## Sb(0001)/VB(111)
r2SCAN+rVV10 results
work of adhesion (at most twice the metal's surface energy): 0.45 J/m²

## PaCo2Ir in No. 123
r²SCAN results
quadrupole coupling size (Ir): 414 MHz
highest NQR line (Ir): 207 MHz

## V2Co2Ir2ZnAl in No. 115
r²SCAN results
quadrupole coupling size (Ir): 44.3 MHz
highest NQR line (Ir): 22.2 MHz

## Pt2AuGe4 in No. 166, Mössbauer hyperfine parameters of 197Au
r²SCAN results
quadrupole splitting (Au): -2.44 mm/s
field gradient Vzz (Au): -23.0 ×10²¹ V/m²
field gradient's asymmetry (Au): 0.00

## CdCoTeO6 in No. 163
HSE results
sizes of the largest moments within atomic spheres (Co): 1.02 μB

## Sc2RuPt in P4/mmm
r²SCAN results
field gradient Vzz (Pt): 21.6 ×10²¹ V/m²
field gradient's asymmetry (Pt): 0.00

## MoRh2Pt in No. 40
r²SCAN results
field gradient Vzz (Pt): 1.20 ×10²¹ V/m²
field gradient's asymmetry (Pt): 0.85

## AuSbAs2 in No. 160, Mössbauer hyperfine parameters of 197Au
r²SCAN results
quadrupole splitting (Au): -0.38 mm/s
field gradient Vzz (Au): -3.56 ×10²¹ V/m²
field gradient's asymmetry (Au): 0.00

## manganese ferrocyanide (Mn2Fe(CN)6) in No. 162, temperature: 300 K
r²SCAN results
four phonon percent of heat carrying phonons scattering: 10
tunnelling percent of conductivity: 7

## V2CrB2 in No. 127
r2SCAN + spin-orbit coupling results
magnetic anisotropy constant: -0.22 MJ/m³
magnetic anisotropy energy: -0.064 meV per magnetic atom

## VPd4Ag in Pmmm
r2SCAN + spin-orbit coupling results
orbital moments (spins along c, V): 0.003 μB
orbital moments (spins along a, V): 0.030 μB

## Ag2MnAlTe4 in I-4
r2SCAN + spin-orbit coupling results
orbital moments (spins along c, Mn): 0.037 μB
orbital moments (spins along c, Te): 0.029 μB
orbital moments (spins along a, Mn): 0.047 μB
orbital moments (spins along a, Te): 0.031 μB

## Sr2Rh4AuSb3 in No. 115
r²SCAN results
quadrupole coupling size (Au): 58.7 MHz
highest NQR line (Au): 29.3 MHz

## I-42d ZnGeAs2(110)/F-43m SiGe(110) interface
r2SCAN+rVV10 results
interface dipole: -0.13 eV

## Ti5MoMn6 in Immm
r2SCAN + spin-orbit coupling results
orbital moments (spins along b, Mo): -0.008 μB
orbital moments (spins along a, Mo): -0.007 μB

## Ir2CuZn in C2/m, 193Ir Mössbauer spectrum
r²SCAN results
quadrupole splitting (Ir): 1.03 mm/s
field gradient Vzz (Ir): 6.67 ×10²¹ V/m²
field gradient's asymmetry (Ir): 0.05